Calculated properties

[r²SCAN+SOC] BiIn10Sn4 (space group I4/m), silver on the indium site (8-fold site), 1/20 substitution: density of states within about 0.4 eV of the Fermi level = 0.359 states/eV per atom
[DFT (r2SCAN)] Li3CuCl4 (space group R3m), (11-20) surface, 7.6 Å film: ionization potential = 5.23 eV
[LDA+U] (001)-oriented Al2O7V2 surface (space group C2/c), 14.5 Å thick (remark: doubtful: it includes the strain energy of another functional's geometry): surface energy = 1.19 J/m²
[r²SCAN+D3(BJ)+SOC] Pt8Sn (space group I4/mmm), (100) surface, 8.4 Å film (remark: doubtful: it includes the strain energy of another functional's geometry): surface energy = 2.52 J/m²
[PET-MAD-S 1.6+D3(BJ) (machine-learned potential)] Al5Ga2InSe4Te4 (space group Pm): formation energy = -0.56 eV per atom
[GAM] Al4CoNi2Ru (space group P4/mmm), neutral nickel-on-cobalt antisite defect, supercell of 32 atoms: density of states within about 0.4 eV of the Fermi level = 0.412 states/eV per atom, spin polarisation near the Fermi level = -5.49 %, net spin moment of the cell = 2.26 μB, largest spin moment on one atom = 0.821 μB
[DFT (r2SCAN)] (11-20)-oriented CInTiV surface (space group P6_3mc), 7.6 Å thick: surface energy = 2.25 J/m²
[DFT (PBEsol)] Al2Ti (space group I4/mmm), neutral titanium-on-aluminum antisite defect, supercell of 27 atoms: density of states within about 0.4 eV of the Fermi level = 0.674 states/eV per atom
[DFT (r2SCAN)] Al4AuGe2Sr (space group R-3m), neutral strontium vacancy, supercell of 32 atoms: density of states within about 0.4 eV of the Fermi level = 0.267 states/eV per atom
[DFT (r2SCAN)] PdS4Sn (space group P2/m), atomically thin sheet, number of layers: 2: electron affinity = 5.51 eV
[DFT-LDA] O6ScTaZr (space group P4_2nm): hole mass (harmonic mean over directions) = 2.038 m_e
[r²SCAN+rVV10] (010)-oriented Li2O3Pt surface (space group C2/m), 4.5 Å thick: surface energy = 3.21 J/m²
[HISS] Ir3Ni (space group P-6m2), neutral Ni-on-Ir antisite (next to 12 Ir), 36-atom cell: density of states within about 0.4 eV of the Fermi level = 0.849 states/eV per atom
[AM05] AgAl4Cu15 (space group P4/mmm): density of states within about 0.4 eV of the Fermi level = 0.311 states/eV per atom
[DFT (r2SCAN)] Mg2In5Bi (space group Pbam), neutral In vacancy (site 1 of 3), 32-atom cell, from the pure elements: formation energy = 0.17 eV
[HSEsol] Ga5MoSc2 (space group I4mm), neutral scandium vacancy, supercell of 32 atoms: density of states within about 0.4 eV of the Fermi level = 0.272 states/eV per atom
[r²SCAN+rVV10] CoPtSe4 (space group C2/m), sheet, 1 layer: density of states within about 0.2 eV of the Fermi level = 0.605 states/eV per atom
[PET-OMat-S (machine-learned potential)] (11-20)-oriented BiInTe2 surface (space group R-3m), 4.5 Å thick: surface energy = 0.17 J/m²
[DFT (r2SCAN)] Ca2P3Pt7Sc (space group I-4m2), neutral platinum-on-phosphorus antisite defect (4-fold site), supercell of 26 atoms: density of states within about 0.4 eV of the Fermi level = 0.375 states/eV per atom
[rev-vdW-DF2] Al3PtTa2 (space group R-3m), neutral tantalum vacancy, 24-atom supercell, elemental reference states (remark: doubtful: it includes the strain energy of another functional's geometry): formation energy = 3.42 eV
[DFT (PBEsol)] Be3HgTe2S2 (space group Cmm2) (remark: doubtful): static dielectric constant = 11.8
[PET-OMat-S (machine-learned potential)] Mg2SSe2Zn (space group Cmc2_1): formation energy = -1.11 eV per atom
[hybrid DFT (HSE06)] NaLiZnSe2 (space group C2/m): volume = 22.5 Å³ per atom
[MEAM (force field)] VPd (space group P4/mmm): bulk modulus = 220 GPa